Calculated properties

formula; space group; system; functional; remark; result
α-cristobalite SiO2(101) with 4.9 single silanols per nm²; -; loss peak (mostly the bend of OH bonded to Hf and Si) in the infrared difference spectrum (after less before, reacting groups only, field normal to the surface, 20 cm-1 line width) of the step O-HfBr3* + H2O → O-HfBr2(OH)* + HBr (earlier: HfBr4 binds at O-H and loses Br as HBr), 1.6 nm² cell; r2SCAN+rVV10; "not checked against measurements; the product may have lower forms"; loss of infrared intensity per cell, expressed as that of a single line of equal height 130 km/mol
H interstitial near the GeO2–Ge(001) interface; -; 0.3 Å deep in the amorphous GeO2 measured from interface #2, number of O bonds 1 for charge +1 e and 1 for charge -1 e; HISS; "one site in one model; one charge is only metastable; includes a wider rearrangement of the stack; the H stays a proton, with its electrons on the stack's own atoms; the same calculation in HSE06 missed its lab check"; (+1/-1) charge transition level above the Ge VBM 0.94 eV
Hf1 O4 Si1; No. 141; boron substitutional on silicon next to hydrogen in an interstitial position, charge -1, spin 1/2, about C1 symmetry, nucleus: Hf with 8 O at 2.10 to 2.35 Å, 3.41 Å from the atom with the most spin; DFT-HSE06; "this charge is never the stable one; the isotropic part lacks core polarization"; "Hf-177 isotropic HFCC 28.3 MHz; axial part (A∥ − A_iso)/2 of the ¹⁷⁷Hf hyperfine tensor 1.26 MHz"
nitrogen-containing SiO2 on the ±(0001) surfaces of 4H-SiC; -; "O atom (bonded to 2 Si at 1.61 to 1.63 Å with an angle of 171°; 2.7 Å from the defect's centre; 1.4 Å into the amorphous SiO2 from the interface at the C face (000-1) of 4H-SiC) at a C dangling bond (backed by three Si) with added F (charge 0; 0.2 Å into the 4H-SiC from the interface at the C face (000-1) of 4H-SiC) in a stack"; r2SCAN ΔSCF on HSE06 geometries; "atoms' shifts narrowly missed their lab check; one small model of the interface"; oxygen 1s binding energy minus its average over the interior of the amorphous SiO2 lacking the defect -0.56 eV
amorphous In-Ga-Zn oxide (In:Ga:Zn = 1:2:1); -; In atom (bonded to 5 O at 2.05 to 2.33 Å), defect-free, quenched sample 6; r2SCAN with semicore states; "such values missed their lab check, which had only other elements; a learned potential made the glass"; indium-115 quadrupolar coupling C_Q -188 MHz
orthorhombic YF3; -; rhenium substitutional on yttrium; DFT-r2SCAN; this charge state isn't settled; "r_min(Re–F), charge state q = +4 1.88 angstrom; off-centre displacement of the Re atom at charge +4 0.13 angstrom; r_min(Re–F), charge state q = +3 1.90 angstrom; off-centre displacement of the Re atom at charge +3 0.33 angstrom; r_min(Re–F), charge state q = +2 1.98 angstrom; off-centre displacement of the Re atom at charge +2 0.17 angstrom"
amorphous In-Ga-Zn-O (In:Ga:Zn = 5:1:3); -; "O atom (neighbours Zn at 2.02 Å (which has 3 O), Zn at 2.04 Å (4 O), In at 2.12 Å (5 O), In at 2.18 Å (5 O); 2.82 Å from the defect) at an O vacancy holding one H (charge +1; as H on metal; the missing O was bonded to 2 In and 2 Zn; nearest metals In at 1.9 Å, Zn at 2.0 Å, Zn at 2.4 Å, In at 2.6 Å and Ga at 3.5 Å)"; HSE06 ΔSCF on r2SCAN geometries; "not checked against measurements; a learned potential made the glass; without the cell's charged background, about 0.2 eV higher per unit of positive charge"; O 1s core-level shift (CLS) from the mean O binding energy in the pristine film 0.44 eV
clean m-HfO2(-111); -; "O atom (bonded to C and Si, and to Hf of the surface; one of 3 alike) of intact adsorbed Si(OEt)4, surface concentration Γ = 0.76 nm⁻²"; PBEsol ΔSCF on r2SCAN+rVV10 geometries; its lab check passed, but had no case like this; "E_B(O 1s) (adsorbate-free surface E_vac = 0, calibrated to one experimental line) 537.89 eV; oxygen 1s core-electron binding energy shift (ΔCEBE) from the same level in the substrate 2.24 eV"
short-circuited Pt(111)/wurtzite Al0.67Sc0.33N(0001)/Pt(111) capacitor; -; 8-cation-plane film, zigzag-chain ordered alloy, fcc Pt electrodes strained in-plane to match the film, sharp interfaces, single domain, Al monolayer in place of the interfacial Pt plane of the top electrode, P directed toward the top interface; RPBE on r2SCAN+rVV10 geometries; "not checked against measurements; an electrode reconstructed"; top-interface electron Schottky barrier shift with respect to the unmodified interface -0.77 eV
amorphous gallium zinc oxide with an atomic Ga:Zn ratio of 1:2; -; "Zn atom (bonded to 4 O; 2.31 Å from the defect) at an O vacancy (charge 0; the missing O was bonded to 1 Ga and 3 Zn; nearest metals Zn at 1.6 Å, Zn at 1.7 Å, Ga at 1.8 Å, Zn at 2.3 Å and Zn at 3.5 Å)"; DFT-r2SCAN; "not checked against measurements; a learned potential made the glass; with the core hole its sign may differ"; "initial-state Zn 1s core-level binding energy shift relative to the Zn average in the defect-free film 0.48 eV; initial-state contribution to the Zn 1s binding energy shift, referenced to the same atom with no defect present 0.15 eV"
reaction Hf(NH3)(Cp)* → Hf(Cp)* + NH3* on Hf/N-terminated HfN(100); -; -; harmonic transition-state theory on rev-vdW-DF2; "this method missed its lab check on barriers; only an estimate, as no saddle converged"; "200 °C forward rate constant, log10(k/s⁻¹) 8.5; 300 °C forward rate constant, log10(k/s⁻¹) 9.3; 400 °C forward rate constant, log10(k/s⁻¹) 10.0; log₁₀(k_−1/s⁻¹), reverse step, per site with θ = 1 for each reacting adsorbate, T = 300 °C 7.2"
CH2CN* → CHCN* + H* on Co/Si-terminated CoSi2(110); -; -; rev-vdW-DF2; this method missed its lab check; activation energy from the adsorbed reactant 0.67 eV
NiCp(NO) adsorbed on Al/Ni-terminated NiAl(110) precovered with 2.1 CH3CH(CH2)CH3 per nm²; -; 0.94 nm² cell; rev-vdW-DF2; -; "nearest-neighbour distance from adsorbate Ni to surface Ni 2.45 angstrom; shortest Ni-Al distance (adsorbate Ni, surface Al) 2.56 angstrom; shortest N-Ni distance (adsorbate N, surface Ni) 1.88 angstrom; shortest N-Al distance (adsorbate N, surface Al) 1.89 angstrom; shortest O-Al distance (adsorbate O, surface Al) 1.85 angstrom; maximum Ni-C bond length within the adsorbate 2.17 angstrom"
amorphous indium gallium oxide with an atomic In:Ga ratio of 2:1; -; "O atom (neighbours In at 2.14 Å (which has 6 O), In at 2.16 Å (5 O), In at 2.17 Å (6 O), In at 2.27 Å (5 O); 2.53 Å from the defect) at an O vacancy holding two H (charge 0; as two H on metals; the missing O was bonded to 1 In and 2 Ga; nearest metals Ga at 2.0 Å, Ga at 2.1 Å, In at 2.4 Å, In at 2.9 Å and Ga at 3.6 Å)"; HSE06 ΔSCF on r2SCAN geometries; "not checked against measurements; a learned potential made the glass"; O 1s core-level shift (CLS) from the mean O binding energy in the pristine film -0.02 eV
germanium (100)-(2×1) with a single iodine on each dimer atom; -; etch step (*Ge)2(*GeI)GeI + H2O(g) + H2O(g) → (*Ge)2(*GeI)Ge(OH) + HI(g) + H2O(g) (H2O replacing I, with a second H2O as the proton's relay), lateral cell area of 1.28 nm²; RPBE//r2SCAN+rVV10; not checked against measurements; "E_coads of both molecules before reaction (negative if bound) 0.68 eV; reaction energy from the separated reactants to the separated products 0.31 eV; ΔE_rxn (separated reactants → adsorbed products, before desorption) 0.36 eV; energy required to desorb both product molecules into the gas phase -0.05 eV"
elementary step Ti(N(CH3)2)Cl2* → TiCl2* + N(CH3)2* over Si–Ti-terminated Ti5Si3(0001); -; -; rev-vdW-DF2; "this method puts whole depositions too far uphill; the program warned about an electronic state"; ΔE_rxn (species adsorbed separately) -0.04 eV